Simulation summary

tetragonal Cd2Hg3Te5 (I-4m2) | WC (remark: without LO-TO splitting) | highest-frequency Γ mode without LO–TO splitting 157 cm-1
orthorhombic VAsSiO (Pmma), using the CrAsSiO cell parameters | DFT (PBEsol) | mean distance to the closest neighbouring atom 2.071 Å | average nearest-neighbor distance at the 2-coordinate V site 2.057 Å
cubic IrAgZnGa (F-43m) | DFT (LDA) | elastic modulus C44 100.5 GPa | Hill-averaged Poisson ratio 0.397
tetragonal ZrTiMoCo (P4mm) | DFT (PBEsol) | ρ_calc 7.923 g/cm³ | mean distance to the closest neighbouring atom 2.675 Å | unit cell dimension a 3.142 Å | c 6.243 Å | average nearest-neighbor distance at the 14-coordinate Zr site 2.925 Å
orthorhombic Pt2Co3Rh (Pmm2) | DFT (r2SCAN) | optical reflectance for 589 nm light 68.47 % | refractive index n (λ = 589 nm) 2.688 | extinction coefficient k at 589 nm 4.527 | refractive index n (λ = 193 nm) 1.167 | extinction coefficient k at 193 nm 1.699
TiNbRh6Tl4 (Cmmm) | vdW-DF3-opt2 | density of states N(E) averaged over approximately EF ± 0.4 eV 0.690 states/eV per atom
Co4Cu3 (I4/mmm) | MACE-MPA-0 (machine-learned potential) | lowest zone-centre optic mode frequency (negative when imaginary) 81.36 cm-1
tetragonal MnCo2Ir2ZnGa2 (P4mm) | HISS | density of states N(E) averaged over approximately EF ± 0.2 eV 0.203 states/eV per atom | spin polarization P close to the Fermi level -16.79 % | maximum spin magnetic moment on a single atom 4.266 μB
Ta3Pd2 (I4/mmm), -1.5% biaxial strain in the (100) plane | v2-sregTM | calculated energy gap 0.00 eV
KPb3 (R-3m) | DFT (r2SCAN) (remark: doubtful) | density of states N(E) averaged over approximately EF ± 0.4 eV 0.488 states/eV per atom
monoclinic Ba2SnTe3 (C2/c), -1.5% (001) biaxial strain | hybrid DFT (HSE06) | unit cell dimension a 15.08 Å | unit-cell edge length b 6.849 Å | c 9.767 Å | ρ_calc 5.392 g/cm³ | mean distance to the closest neighbouring atom 3.226 Å | shortest Ba–neighbor distance in the first coordination shell 3.429 Å
tetragonal RuPtPdNi5 (P4/mmm) | DFT (LDA) | V/N 11.6 Å^3/atom
cubic Y3PbC (Pm-3m), +1.6% biaxial strain in (110), no Poisson relaxation | DFT (r2SCAN) | mean distance to the closest neighbouring atom 2.677 Å | shortest Y–neighbor distance in the first coordination shell 2.474 Å | distance from Y to its farthest first-shell neighbor 2.493 Å
Co2Pt3 (C2/m) | AM05 | density of states N(E) averaged over approximately EF ± 0.2 eV 1.114 states/eV per atom | spin polarization P close to the Fermi level -49.39 % | maximum spin magnetic moment on a single atom 1.860 μB
triclinic Au5ScS4 (P-1) | evGW0@r2SCAN | calculated minimum direct energy gap 1.412 eV
orthorhombic Y3Cu4Ge4 (Immm) | MACE-MPA-0 (machine-learned potential) | V/N 17.9 Å^3/atom